Simulation summary

1. Ba<sub>2</sub>AlF<sub>7</sub> (C2/c, monoclinic): r2SCAN Ba-site V<sub>zz</sub> 8.93 ×10²¹ V/m², Ba-site field-gradient asymmetry parameter 0.63, magnitude of the Ba quadrupole coupling constant 50.9 MHz, max. NQR freq. (Ba) 27.1 MHz, Al-site V<sub>zz</sub> 0.90 ×10²¹ V/m², Al-site field-gradient asymmetry parameter 0.45
2. ScHf<sub>2</sub>Zn<sub>2</sub> (Cmcm, orthorhombic): r2SCAN ΔE<sub>f</sub> -0.22 eV per atom
3. RbAcAu2Sb2 (P-3m1): r2SCAN+rVV10 ε<sub>1</sub> at 633 nm 1.8, imaginary part of the dielectric constant at a wavelength of 633 nm 14
4. Ca<sub>3</sub>MgZn<sub>4</sub> (P4/mmm, tetragonal): r2SCAN bare Drude plasma energy 5.84 eV, unscreened plasma energy (minimum over polarisation directions) 5.41 eV, ħω of the lowest plasmon 11.36 eV, localised surface plasmon Q factor (−ε<sub>1</sub>/ε<sub>2</sub>) for 633 nm light 0.86, α<sub>s</sub> (opaque sample) 24 %, daylight transmittance of a 10 nm film 37 %
5. Cu4PdS4 (I-42m): r2SCAN mean Cu Bader volume 12.5 Å³, mean Pd Bader volume 15.9 Å³, mean S Bader volume 21.5 Å³
6. LiPtAl<sub>2</sub> (Fm-3m, cubic): r2SCAN optical reflectivity R at 450 nm 23 %, optical reflectivity R at 550 nm 27 %, optical reflectivity R at 633 nm 82 %, optical reflectivity R at 650 nm 85 %
7. Ca<sub>2</sub>LaCu<sub>2</sub>Zn<sub>2</sub>Si<sub>4</sub> (Immm, orthorhombic): r2SCAN mean Ca Bader volume 13.9 Å³, mean La Bader volume 21.6 Å³, mean Cu Bader volume 19.3 Å³, mean Zn Bader volume 16.1 Å³, mean Si Bader volume 23.0 Å³
8. La2Au (Pnma): r2SCAN total DOS at the Fermi energy calculated with SOC 0.88 per eV per atom
9. Zr<sub>3</sub>Mn<sub>2</sub>Al<sub>6</sub> (Pmmn, orthorhombic): r2SCAN ΔE<sub>f</sub> -0.46 eV per atom
10. Co<sub>5</sub>Ni<sub>4</sub>Rh (P1, triclinic): r2SCAN net magnetic moment μ 1.32 μB/atom
11. Ba2Mg3Zn4 (Cmce): r2SCAN maximum ρλ over the transport axes 28.6 ×10⁻¹⁶ Ω m²
12. CuBr (P6<sub>3</sub>/mmc, hexagonal): r2SCAN 3d orbital population per Cu atom (occupied states) 9.8, DOS-weighted average of E − E<sub>VBM</sub> over occupied Cu 3d states -1.56 eV, 4p orbital population per Br atom (occupied states) 5.5, DOS-weighted average of E − E<sub>VBM</sub> over occupied Br 4p states -4.34 eV